thermal ALD of NbSi2 on Si-terminated NbSi2(10-12) using NbI5 and then SiH3Cl, doses: 10 Pa for 2 s then 100 Pa for 10 s, with 5 s purges by a mean-field microkinetic model on rev-vdW-DF2 (worse than guessing on published processes) (remark: this model missed its lab check; saturation is unsure, as dense layers rebuild the surface; rests on which adsorbates are assumed to crowd each other; the precursor may go on decomposing, so the real window may end far lower; by-products leave only because the model's crowding weakens their binding; near this end, the outcome rests on a by-product's vapour pressure, which is very unsure) → atomic layer deposition window, upper temperature (scanned 50–400 °C) 125 °C
am-Ga2O3, O atom (neighbours Ga at 1.85 Å (which has 4 O), Ga at 1.89 Å (4 O), Ga at 1.96 Å (5 O); 3.46 Å from the defect) at an O vacancy holding one H (charge 0; as H on metal; the missing O was bonded to 3 Ga; nearest metals Ga at 1.6 Å, Ga at 2.0 Å, Ga at 2.1 Å, Ga at 3.3 Å and Ga at 3.4 Å) by r²SCAN (remark: a learned potential made the glass; this form is never the stable one in HSE06) → s-like net spin within the atom's PAW radius 0.006 electrons, p-orbital spin population in the atom's PAW sphere 0.036 electrons